DFT results

## TaN (tantalum(III) nitride) (space group P-62m), Au diffusing interstitially
r²SCAN results
remark: not checked against measurements; may not be converged with the cell's size
highest saddle-point energy along the Au diffusion path relative to bulk Au: 13.06 eV

## aqueous-phase scission of the titanium–oxygen bond in Ti(OH)₃-OTi(OH)₃ (a molecular model for TiO₂) by HF, 4 further explicit waters, etchant at 1 mol/L, a path on which the metal first binds the new group
LC-ωPBE-D3(BJ)/SMD//B3LYP-D4 results
remark: this method missed its lab check; the change with temperature is unreliable; the metal has fewer neighbors than in many solids, so may react far more easily than its film; the metal may hold too few waters; ωB97M-V's barriers on metals are below measured ones; forms with a further bridge, which can be much lower, were left out
log10 of the per-bond transition state theory rate in s⁻¹ at 80 °C in 1 M etchant: 7.9

## the reaction BH2N(C(CH3)(NCH3))(CH3)* → Me-amd* + BH2* on Ru(0001), Me-amd: N,N'-dimethylacetamidinate
harmonic transition-state theory on RPBE//rev-vdW-DF2 results
remark: a lower, chelated state may have been missed
lg(k_fwd/s⁻¹) at 200 °C: 6.9
lg(k_fwd/s⁻¹) at 300 °C: 8.2
lg(k_fwd/s⁻¹) at 400 °C: 9.1

## SiC (carborundum) (space group P6₃mc), wurtzite structure, in shear on (0001) along [1-100], other stresses relaxed
r²SCAN results
remark: on a k-mesh that may miss the band edges
calculated bandgap under a shear strain of 17.5%: 1.95 eV
calculated bandgap under a shear strain of 21%: 1.61 eV
calculated bandgap under a shear strain of 24.5%: 1.26 eV
calculated bandgap under a shear strain of 28%: 0.96 eV
calculated bandgap under a shear strain of 31.5%: 0.66 eV
calculated bandgap under a shear strain of 33.2%: 0.46 eV

## vitreous SnO₂, reaction Sn-O + H2 → Sn-H + H-O of one molecule with one Sn-O bond, at one 1.93 Å bond picked for a low transition state and for a low product, with the attacked Sn bonded to 5 O, and the leaving O to 2 Sn at an angle of 128° to the bond, at the transition state
r2SCAN+rVV10 results
remark: a learned potential made the glass; reducing the cations instead may be far more favourable; the attacked bond doesn't fully break
imaginary vibrational frequency with the remaining glass atoms frozen: 945 cm^-1
distance between the attacked Sn and the leaving O: 2.00 angstrom
separation between the Sn under attack and the incoming molecule's attacking H: 2.12 angstrom
d(H_attacking–H_transferred): 0.92 angstrom
O(leaving)–H(transferred) distance: 1.35 angstrom

## pre-reaction complex of the gas-phase ligand exchange Al(CH₃)₂Cl + SnCl₄ → Al(CH₃)Cl₂ + Sn(CH₃)Cl₃, singlet
ωB97M-V//ωB97X-D3(BJ) results
remark: not checked against measurements
enthalpy relative to the separated reactants at 298 K: -37.1 kJ/mol

## sapphire (aluminum(III) oxide), Y(Al)-Si(Al) complex, charge 0, spin 1/2, about C3 symmetry
HSE results
remark: this charge is never the stable one
total net spin on aluminum atoms: 0.02 electrons
total net spin on oxygen atoms: 0.44 electrons
total net spin on silicon atoms: 0.48 electrons
total net spin on yttrium atoms: 0.06 electrons

## Co (cobalt metal) (space group P6₃/mmc), Rh_Co at a basal <a>-type edge dislocation, Burgers vector 1/3⟨11-20⟩, line along ⟨1-100⟩, glide plane (0001), one defect per 8.7 Å of line
RPBE results
distance between Rh and its closest neighboring atom in the bulk: 2.54 angstrom
Löwdin atomic charge on Rh (bulk): -0.15 e
Hirshfeld moment on the Rh atom in the bulk crystal: 0.61 μ_B

## a single Re adatom on Al(111), unreacted with the surface
GGA-PBEsol results
remark: the same calculation in r2SCAN+rVV10 missed its lab check
binding energy relative to the free atom (positive = bound): 5.09 eV

## Hf₀.₅Zr₀.₅O₂ in the polar orthorhombic Pca2_1 phase, (101) film at -1% biaxial strain, one quasi-random Hf16Zr16O64 cell, uniform polarization reversal through the tetragonal structure
HSE06 on r2SCAN+rVV10 geometries results
calculated bandgap energy (at the transition state): 6.1 eV

## bare Mo(110), surface Mo atom (bonded to H and 10 Mo, and to C and Pt of the adsorbate; 0.1 Å above the adsorbate-free surface's top heavy atom; one of 2 alike) beside intact adsorbed Pt(MeCp)Me3, coverage 0.89 per nm²
r2SCAN+rVV10 results
remark: partly dissociated, with a bond stretched by over 18%
d_Mo-H: 2.03 angstrom
d_min(Mo–Mo): 2.72 angstrom
maximum Mo–Mo bond length: 3.20 angstrom
surface–adsorbate Mo–C bond length: 2.50 angstrom
surface–adsorbate Mo–Pt bond length: 2.99 angstrom

## clean (001) surface of tetragonal, β-Mo₂N-structured W₂N, ordered monolayer of the phosphonic acid C8H19O3P (R-PO(OH)2 → RPO3H* + ½ H2, R = octyl), 3.64 molecules per nm², 2 per cell
rev-vdW-DF2 results
remark: not checked against measurements
Φ_bare: 4.23 eV

## F-43m GaP host with sulfur incorporated at 3.12% of the phosphorus lattice positions (7.7×10²⁰ cm⁻³), periodic array of neutral dopants, at the undoped r2SCAN lattice
r²SCAN results
remark: the same calculation in HSE06 missed its lab check
relative SOC correction to m_opt for the undoped host with rigid bands at the same electron concentration n: 0.0 %

## amorphous Ga-Zn-O with Ga:Zn = 1:2, O atom (bonded to 1 Ga and 2 Zn; 3.78 Å from the defect) at an O vacancy holding one H (charge +1; as H on metal; the missing O was bonded to 1 Ga and 3 Zn; nearest metals Ga at 1.8 Å, Zn at 2.0 Å, Zn at 2.3 Å, Zn at 3.1 Å and Ga at 3.4 Å)
r²SCAN results
remark: such values missed their lab check; a learned potential made the glass; includes a lasting rearrangement of the glass
¹⁷O quadrupolar coupling constant C_Q: 4.43 MHz
electric field gradient asymmetry parameter: 0.82

## Pt(111) with no preadsorbed species, band of the Mo-O stretch of O bonded to Mo (one mode per cell) at the reacting site after the step MoO2Cl2 → MoOCl2* + O*, 1.1 nm² cell
GGA-PBEsol results
remark: not checked against measurements; the product may have lower forms
absolute IR intensity A per cell (E-field perpendicular to the surface): 20 km/mol

## monoclinic hafnium(IV) oxide (space group P2₁/c), W(Hf)-C(O) complex, charge -2, spin 1, on the O site with 4 Hf at a mean 2.20 Å, about C1 symmetry, nucleus: O with 3 Hf at 2.10 to 2.23 Å and 1 W at 2.17 Å, 2.17 Å from the atom with the most spin
HSE results
principal component of A(¹⁷O) with the smallest absolute value: -0.85 MHz
intermediate-magnitude principal value of the ¹⁷O hyperfine tensor: 2.63 MHz
largest-magnitude principal value of the ¹⁷O hyperfine tensor: -6.06 MHz
core-polarisation term of the isotropic ¹⁷O HFCC: 1.24 MHz

## amorphous In-Ga oxide (In:Ga = 1:5), Ga atom (bonded to 5 O; to 4 O without the defect; 3.85 Å from the defect) at an O vacancy (charge +2; the missing O was bonded to 2 In and 2 Ga; nearest metals Ga at 1.7 Å, Ga at 2.2 Å, In at 2.5 Å, In at 2.9 Å and Ga at 3.1 Å)
LAK on r2SCAN geometries results
remark: such values missed their lab check; a learned potential made the glass; includes a lasting rearrangement of the glass; the sign means little, as η is near 1
⁷¹Ga quadrupole coupling C_Q (eQV_zz/h): 24.5 MHz

## intermediate in aqueous H₂O₂ oxidation of the Zn-Te bond in the Zn(OH)(H₂O)₂-TeH ZnTe cluster model, 3 further explicit waters, etchant at 1 mol/L, multistep oxidation; at this point: with the bond whole and a new group other than water on the metal
ωB97M-V/SMD//B3LYP-D4 results
WBI of the Zn–Te bond to the leaving group: 0.44
IAO atomic charge at the Zn centre: 1.42 e
q_IAO(leaving Te): -0.63 e

## interstitial oxygen close to the interface between Al₂O₃ and Al₀.₂₅Ga₀.₇₅N(0001), 3.8 Å into the amorphous Al2O3 from interface 1, the Ga face, (0001), of Al0.25Ga0.75N against Al2O3, bonded to 2 Al + 1 O at charge 0, bonded to 3 Al at charge -2
r²SCAN results
remark: one site in one model; a metastable level in HSE06; the same calculation in HSE06 missed its lab check
E(0/-1) − E_V, with E_V of Al₀.₂₅Ga₀.₇₅N: 0.90 eV
E(-1/-2) − E_V, with E_V of Al₀.₂₅Ga₀.₇₅N: 0.91 eV

## silicon nitride wet-etch step in which aqueous H₃O⁺ breaks the Si-N bond of the model cluster Si(NH₂)₃-NH₂ by acid hydrolysis, 2 further explicit waters, etchant at 1 mol/L, associative path
ωB97M-V/SMD//B3LYP-D4 results
remark: this method missed its lab check; ωB97M-V's Si-N barriers are far below those from measured etch rates
overall free-energy barrier ΔG‡ (25 °C, largest climb from the reactants or any earlier minimum): 34.6 kJ/mol
log10 of the per-bond transition state theory rate in s⁻¹ at 25 °C in 1 M etchant: 6.7

## amorphous Ga-Zn-O with Ga:Zn = 2:1, O atom (neighbours Zn at 1.88 Å (which has 4 O), Zn at 1.91 Å (4 O), Zn at 1.95 Å (5 O); 2.32 Å from the defect) at an O vacancy (charge 0; the missing O was bonded to 2 Ga and 2 Zn; nearest metals Ga at 1.4 Å, Ga at 1.6 Å, Zn at 2.1 Å, Zn at 2.6 Å and Ga at 3.4 Å)
r2SCAN with a full core hole results
remark: such values missed their lab check; a learned potential made the glass
change in oxygen K-edge X-ray absorption onset energy from that of the same atom without the defect: -0.83 eV
shift of the intensity-weighted mean energy of the O K-edge absorption vs. the same atom with the defect absent: -0.04 eV

## polar Pca2₁ Hf₀.₇₅Zr₀.₂₅O₂ containing Mg on 3.12% of cation sites together with compensating O-site vacancies on 1.56% of O sites, stress-free, one quasi-random Hf23Zr8MgO63 cell, single domain, axis 1 the long one and 3 along the polarization as counted from fluorite
HSE results
remark: not checked against measurements
elastic stiffness coefficient c44 (Voigt notation): 90 GPa
elastic stiffness coefficient c55 (Voigt notation): 80 GPa
elastic stiffness coefficient c66 (Voigt notation): 121 GPa

## GaAs (gallium monoarsenide), Au(Ga), charge +1, spin 3/2, about C3v symmetry, nucleus: As with 4 Ga at 2.45 to 2.46 Å, 6.17 Å from the atom with the most spin, mean of 3 alike
PBEsol on HSE06 geometries results
remark: the ground state is unsure; not a gapped ground state in this method
arsenic-75 quadrupolar coupling constant C_Q: 6.61 MHz
spin density integrated over the atom's Voronoi cell: 0.036 electrons

## near-interfacial O_i defect in a SiO₂/Si₃N₄ stack, 0.5 Å into the amorphous SiO2 from interface 2, bonded to 2 Si at charge +2, bonded to 2 Si at charge -2
HSE results
remark: one site in one model; the defect moves or rebonds away from this site
spin-only total magnetic moment of the supercell, charge state +2: 0.00 μ_B
d(O–Si), shortest bond of the O atom, q = +2: 1.592 angstrom
atomic charge of O in the intrinsic atomic orbital basis, charge state +2: -0.89 e